{"compound": "K3BrI2", "space_group": "Imm2", "method": "PET-OMat-S (machine-learned potential)", "shear modulus (Hill average) [GPa]": 0.84, "Young's modulus (Hill average) [GPa]": 2.44, "Poisson's ratio (Hill average)": 0.446, "longitudinal speed of sound in a polycrystal [km/s]": 2.032, "transverse speed of sound in a polycrystal [km/s]": 0.634, "elastic Debye temperature [K]": 55.09}
{"compound": "TaTiSi4", "space_group": "P2/c", "method": "r2SCAN", "volume [Å³/atom]": 14.2}
{"compound": "Ta8Ru", "space_group": "I4/mmm", "method": "PET-OMAD-S (machine-learned potential)", "bulk modulus [GPa]": 194}
{"compound": "trigonal Ag2SrBaSb2", "space_group": "P-3m1", "method": "TASK", "electron effective mass [m_e]": 0.30}
{"compound": "tetragonal CuPt4CoRu2", "space_group": "P4/mmm", "system": "-1.5% biaxial strain in the (001) plane", "method": "r2SCAN-L", "magnetic moment [μB/atom]": 0.54}
{"compound": "monoclinic AlHfZr4N6", "space_group": "C2/m", "system": "+1% biaxial strain in the (001) plane, other dimensions held", "method": "r2SCAN", "calculated band gap [eV]": 0.00}
{"compound": "monoclinic MnI2", "space_group": "C2/m", "system": "on the lattice of MnAt2", "method": "r2SCAN+rVV10", "electron effective mass [m_e]": 0.92}
{"compound": "tetragonal ordered Sr0.25Ca0.75Mg", "space_group": "P4/mmm", "method": "r2SCAN", "elastic constant C33 [GPa]": 35.80, "elastic constant C44 [GPa]": 25.61, "Poisson's ratio (Hill average)": 0.227, "longitudinal speed of sound in a polycrystal [km/s]": 4.917, "transverse speed of sound in a polycrystal [km/s]": 2.922, "elastic Debye temperature [K]": 301.1}
{"compound": "tetragonal AuGdMg2", "space_group": "I4/mmm", "method": "HSE06", "calculated band gap [eV]": 0.00}
{"compound": "Ti4InGa", "space_group": "C2/m", "method": "BLYP", "remark": "doubtful: it includes the strain energy of another functional's geometry", "formation energy [eV/atom]": -0.14}
{"compound": "triclinic FeCuBr2I2", "space_group": "P1", "system": "+1% biaxial strain in the (010) plane", "method": "r2SCAN", "electron effective mass [m_e]": 5.40}
{"compound": "LuTlSe2", "space_group": "R-3m", "method": "r2SCAN", "volume [Å³/atom]": 28.1}
{"compound": "tetragonal ZnNi8", "space_group": "I4/mmm", "method": "r2SCAN", "density [g/cm³]": 9.198, "mean distance to the nearest neighbour [Å]": 2.448, "lattice constant a [Å]": 7.431, "lattice constant c [Å]": 3.498, "mean distance from the Zn site to its 12 nearest neighbours [Å]": 2.493}
{"compound": "orthorhombic Ca2Sr2SiGe", "space_group": "Imma", "system": "-1.5% biaxial strain in the (001) plane", "method": "GLLB-SC", "electron effective mass [m_e]": 0.41}
{"compound": "Ge4SiC", "space_group": "P3m1", "system": "-2% biaxial strain in the (0001) plane", "method": "GFN1-xTB (tight binding)", "density of states within about 0.2 eV of the Fermi level [states/eV per atom]": 0.140, "energy relative to the unstrained cell [meV/atom]": 7.039, "mean in-plane stress, positive in tension [GPa]": -3.024}
{"compound": "rhombohedral NbSc2KO6", "space_group": "R3", "method": "MACE-MPA-0 (machine-learned potential)", "formation energy [eV/atom]": -3.06}
{"compound": "cubic InCo7", "space_group": "Fm-3m", "method": "r2SCAN", "formation energy [eV/atom]": 0.16}
{"compound": "K2PuCl6", "space_group": "P-3m1", "method": "PET-OMat-S (machine-learned potential)", "lowest optical phonon at the zone centre (negative if imaginary) [cm⁻¹]": -43.48}
{"compound": "tetragonal Ru3MnV2", "space_group": "P4/mmm", "method": "PBEsol", "remark": "not the ground state", "volume [Å³/atom]": 13.2}
{"compound": "Li2SrGeSe4", "space_group": "I-42m", "system": "at 2 GPa", "method": "r2SCAN", "electron effective mass [m_e]": 0.37}
{"compound": "triclinic C20H16Br2", "space_group": "P-1", "method": "HSE06+D3", "electron effective mass [m_e]": 1.57}
{"compound": "tetragonal RhZnTi4", "space_group": "P4/nmm", "method": "r2SCAN", "volume [Å³/atom]": 15.7}
{"compound": "Co3Ni3Cu", "space_group": "Cm", "method": "HSE06", "density of states within about 0.2 eV of the Fermi level [states/eV per atom]": 0.213, "spin polarisation near the Fermi level [%]": 0.10, "largest spin moment on one atom [μB]": 2.158}
{"compound": "trigonal LuY2La3O9", "space_group": "P3m1", "method": "SG4", "calculated band gap [eV]": 3.31}